crystal, space group, method, result
Ti3Mo18Re6Se32, P1, DFT (r2SCAN), bulk modulus 49 GPa
FeReF7, "C2/c, No. 15", r2SCAN+U+rVV10, computed least direct gap 0.25 eV